Compound; Case; Functional; Remark; Solution energy (hexagonal La2O3 consumed, monoclinic HfO2 formed) [eV per La]
unsupported (-111) nanosheet comprising 6 cationic layers of m-Hf0.5Zr0.5O2 (P21/c); Hf and Zr in alternate planes, with 2 H2O taken up on each face, doped with 2 La for Hf and 1 O vacancy per 44 Å² cell, dopants in the middle layers; LDA on r2SCAN+rVV10 geometries; not checked against measurements; 0.775